DFT results

| Formula | Space group | System | Functional | Remark | Result |
|---|---|---|---|---|---|
| Zn₄O₃S | I4̄2m | holes | r²SCAN with spin–orbit coupling | - | S (600 K, doping 1e+18 cm⁻³) 766 μV/K; S (600 K, doping 1e+19 cm⁻³) 568 μV/K; S (600 K, doping 1e+20 cm⁻³) 371 μV/K; S (600 K, doping 1e+21 cm⁻³) 185 μV/K |
| BaYAgSe₂S | Cmcm | holes | r²SCAN with spin–orbit coupling | - | S (600 K, doping 1e+18 cm⁻³) 574 μV/K; S (600 K, doping 1e+19 cm⁻³) 379 μV/K; S (600 K, doping 1e+20 cm⁻³) 204 μV/K; S (600 K, doping 1e+21 cm⁻³) 90 μV/K |
| SrAl₂O₄ | Ama2 | holes | r²SCAN with spin–orbit coupling | - | S (600 K, doping 1e+18 cm⁻³) 789 μV/K; S (600 K, doping 1e+19 cm⁻³) 590 μV/K; S (600 K, doping 1e+20 cm⁻³) 393 μV/K; S (600 K, doping 1e+21 cm⁻³) 198 μV/K |
| ScNbS4 | C2/m | holes | HSE06 with spin–orbit coupling | - | S (600 K, doping 1e+18 cm⁻³) 5 μV/K; S (600 K, doping 1e+19 cm⁻³) 324 μV/K; S (600 K, doping 1e+20 cm⁻³) 235 μV/K; S (600 K, doping 1e+21 cm⁻³) 87 μV/K |
| Li₂SnS₃ | C2/c | holes | HSE06 with spin–orbit coupling | - | S (600 K, doping 1e+18 cm⁻³) 754 μV/K; S (600 K, doping 1e+19 cm⁻³) 556 μV/K; S (600 K, doping 1e+20 cm⁻³) 359 μV/K; S (600 K, doping 1e+21 cm⁻³) 171 μV/K |
| orthorhombic CaTa₂O₆ | - | holes | HSE06 with spin–orbit coupling | The holes are so heavy that they may hop rather than move in bands, which the calculation assumes | S (600 K, doping 1e+18 cm⁻³) 846 μV/K; S (600 K, doping 1e+19 cm⁻³) 648 μV/K; S (600 K, doping 1e+20 cm⁻³) 450 μV/K; S (600 K, doping 1e+21 cm⁻³) 258 μV/K |
| CsAl(NH2)4 | P4/n | electrons | r²SCAN with spin–orbit coupling | - | S (600 K, doping 1e+18 cm⁻³) -469 μV/K; S (600 K, doping 1e+19 cm⁻³) -275 μV/K; S (600 K, doping 1e+20 cm⁻³) -107 μV/K |
| K₂P₃ | Fmmm | electrons | r²SCAN with spin–orbit coupling | The undoped crystal's own electrons and holes change the coefficient by 10 μV/K or more up to 10¹⁸ per cm³ at 900 K, and the second set's often at heavier doping and lower temperature too. Those values hang on the gap, and on giving electrons and holes the same relaxation time. r2SCAN usually makes a gap too narrow. HSE06 gives these bands a gap of 1.28 eV | S (600 K, doping 1e+18 cm⁻³) -570 μV/K; S (600 K, doping 1e+19 cm⁻³) -374 μV/K; S (600 K, doping 1e+20 cm⁻³) -195 μV/K; S (600 K, doping 1e+21 cm⁻³) -98 μV/K |
| LiMgAuSn | F4̄3m | electrons | HSE06 with spin–orbit coupling | - | S (600 K, doping 1e+18 cm⁻³) -1 μV/K; S (600 K, doping 1e+19 cm⁻³) -1 μV/K; S (600 K, doping 1e+20 cm⁻³) -1 μV/K; S (600 K, doping 1e+21 cm⁻³) -3 μV/K |
| Ag4TeO5 | I4/m | electrons | r²SCAN with spin–orbit coupling | The undoped crystal's own electrons and holes change the coefficient by 10 μV/K or more up to 10¹⁹ per cm³ at 300 K, up to 10¹⁹ at 600 K and up to 10²⁰ at 900 K, and the second set's often at heavier doping and lower temperature too. Those values hang on the gap, and on giving electrons and holes the same relaxation time. r2SCAN usually makes a gap too narrow. HSE06 gives these bands a gap of 0.86 eV | S (600 K, doping 1e+18 cm⁻³) -122 μV/K; S (600 K, doping 1e+19 cm⁻³) -128 μV/K; S (600 K, doping 1e+20 cm⁻³) -119 μV/K |
| Hg4CdTeSe4 | I-4m2 | holes | r²SCAN with spin–orbit coupling | The undoped crystal's own electrons and holes change the coefficient by 10 μV/K or more up to 10¹⁹ per cm³ at 300 K, up to 10²⁰ at 600 K and up to 10²⁰ at 900 K, and the second set's often at heavier doping and lower temperature too. Those values, of which some even have their sign reversed, hang on the gap, and on giving electrons and holes the same relaxation time. r2SCAN can close a real gap | S (600 K, doping 1e+18 cm⁻³) -64 μV/K; S (600 K, doping 1e+19 cm⁻³) -23 μV/K; S (600 K, doping 1e+20 cm⁻³) 155 μV/K; S (600 K, doping 1e+21 cm⁻³) 74 μV/K |
| RbVO₂(IO₃)₂ | P1̄ | holes | r²SCAN with spin–orbit coupling | The holes are so heavy that they may hop rather than move in bands, which the calculation assumes | S (600 K, doping 1e+18 cm⁻³) 766 μV/K; S (600 K, doping 1e+19 cm⁻³) 568 μV/K; S (600 K, doping 1e+20 cm⁻³) 369 μV/K; S (600 K, doping 1e+21 cm⁻³) 169 μV/K |
| Zr2Al4C5 | R-3m | holes | r²SCAN with spin–orbit coupling | The undoped crystal's own electrons and holes change the coefficient by 10 μV/K or more up to 10²¹ per cm³ at 300 K, up to 10²¹ at 600 K and up to 10²¹ at 900 K, and the second set's often at heavier doping and lower temperature too. Those values, of which some even have their sign reversed, hang on the overlap, and on giving electrons and holes the same relaxation time. r2SCAN can close a real gap. HSE06 gives these bands no gap | S (600 K, doping 1e+18 cm⁻³) -5 μV/K; S (600 K, doping 1e+19 cm⁻³) -5 μV/K; S (600 K, doping 1e+20 cm⁻³) -5 μV/K; S (600 K, doping 1e+21 cm⁻³) -2 μV/K |
| α-Ge₃N₄ | - | electrons | r²SCAN with spin–orbit coupling | - | S (600 K, doping 1e+18 cm⁻³) -412 μV/K; S (600 K, doping 1e+19 cm⁻³) -221 μV/K; S (600 K, doping 1e+20 cm⁻³) -75 μV/K |
| dolomite CaMg(CO3)2 | R-3 | holes | HSE06 with spin–orbit coupling | The holes are so heavy that they may hop rather than move in bands, which the calculation assumes | S (600 K, doping 1e+18 cm⁻³) 881 μV/K; S (600 K, doping 1e+19 cm⁻³) 683 μV/K; S (600 K, doping 1e+20 cm⁻³) 484 μV/K; S (600 K, doping 1e+21 cm⁻³) 284 μV/K |
| Sr₃Al₄O₉ | P1̄ | electrons | r²SCAN with spin–orbit coupling | - | S (600 K, doping 1e+18 cm⁻³) -478 μV/K; S (600 K, doping 1e+19 cm⁻³) -283 μV/K; S (600 K, doping 1e+20 cm⁻³) -113 μV/K |
| ErBi₂O₄Br | P4/mmm | holes | HSE06 | - | S (600 K, doping 1e+18 cm⁻³) 662 μV/K; S (600 K, doping 1e+19 cm⁻³) 464 μV/K; S (600 K, doping 1e+20 cm⁻³) 272 μV/K; S (600 K, doping 1e+21 cm⁻³) 118 μV/K |
| famatinite Cu₃SbS₄ | - | electrons | HSE06 with spin–orbit coupling | - | S (600 K, doping 1e+18 cm⁻³) -236 μV/K; S (600 K, doping 1e+19 cm⁻³) -331 μV/K; S (600 K, doping 1e+20 cm⁻³) -166 μV/K; S (600 K, doping 1e+21 cm⁻³) -57 μV/K |
| AlTi₄N₃ MAX phase | - | holes | HSE06 with spin–orbit coupling | - | S (600 K, doping 1e+18 cm⁻³) -15 μV/K; S (600 K, doping 1e+19 cm⁻³) -15 μV/K; S (600 K, doping 1e+20 cm⁻³) -13 μV/K; S (600 K, doping 1e+21 cm⁻³) 1 μV/K |
| La₃Cu₃Sb₄ | I4̄3d | electrons | HSE06 with spin–orbit coupling | - | S (600 K, doping 1e+18 cm⁻³) -281 μV/K; S (600 K, doping 1e+19 cm⁻³) -264 μV/K; S (600 K, doping 1e+20 cm⁻³) -107 μV/K |
| C₂H₁₀Ce₂F₁₀N₂ | C2/c | electrons | r²SCAN with spin–orbit coupling | The electrons are so heavy that they may hop rather than move in bands, which the calculation assumes | S (600 K, doping 1e+18 cm⁻³) -884 μV/K; S (600 K, doping 1e+19 cm⁻³) -686 μV/K; S (600 K, doping 1e+20 cm⁻³) -487 μV/K; S (600 K, doping 1e+21 cm⁻³) -289 μV/K |
| Ti₂Ni₂AlSb | I4̄2d | holes | r²SCAN with spin–orbit coupling | The undoped crystal's own electrons and holes change the coefficient by 10 μV/K or more up to 10¹⁹ per cm³ at 600 K and up to 10²⁰ at 900 K, and the second set's often at heavier doping and lower temperature too. Those values, of which some even have their sign reversed, hang on the gap, and on giving electrons and holes the same relaxation time. HSE06 gives these bands a gap of 0.79 eV | S (600 K, doping 1e+18 cm⁻³) 16 μV/K; S (600 K, doping 1e+19 cm⁻³) 588 μV/K; S (600 K, doping 1e+20 cm⁻³) 423 μV/K; S (600 K, doping 1e+21 cm⁻³) 227 μV/K |
| YNbN₂ | P6₃/mmc | electrons | r²SCAN with spin–orbit coupling | The undoped crystal's own electrons and holes change the coefficient by 10 μV/K or more up to 10¹⁹ per cm³ at 300 K, up to 10¹⁹ at 600 K and up to 10²⁰ at 900 K, and the second set's often at heavier doping and lower temperature too. Those values, of which some even have their sign reversed, hang on the gap, and on giving electrons and holes the same relaxation time. r2SCAN usually makes a gap too narrow. HSE06 gives these bands a gap of 0.35 eV | S (600 K, doping 1e+18 cm⁻³) 12 μV/K; S (600 K, doping 1e+19 cm⁻³) -77 μV/K; S (600 K, doping 1e+20 cm⁻³) -174 μV/K; S (600 K, doping 1e+21 cm⁻³) -72 μV/K |
| defect chalcopyrite HgAl₂Te₄ | - | electrons | HSE06 with spin–orbit coupling | - | S (600 K, doping 1e+18 cm⁻³) -527 μV/K; S (600 K, doping 1e+19 cm⁻³) -332 μV/K; S (600 K, doping 1e+20 cm⁻³) -155 μV/K; S (600 K, doping 1e+21 cm⁻³) -45 μV/K |